- substrate-free HfO2 film with a thickness of 8 cation layers, cut parallel to the (011) plane of the polar Pca21 crystal, polar axis along c, 4 H2O adsorbed on each surface and 1 H⁺ transferred from the positive to the negative surface per 37 Å² cell: r2SCAN+rVV10 (remark: not checked against measurements) bulk-referenced out-of-plane strain between cation planes 7 and 8 (labeled from the face with positive bound polarization charge) -4.1 %
- O2 on 1 ML H-capped Ge(111) (one H atop each top Ge), undissociated, 0.80 molecules/nm²: r2SCAN+rVV10 (remark: at best metastable, as a reacted form is lower in r2SCAN+rVV10) E_def,surf 0.00 eV, distortion energy of the adsorbate, E_dist,ads 0.00 eV, ΔE_int of the deformed adsorbate and slab -0.07 eV, nonlocal vdW term of the adsorption energy -0.06 eV, adsorption-induced change in zero-point energy 0.01 eV, highest normal-mode wavenumber of the adsorbate in the harmonic approximation 1620 cm⁻¹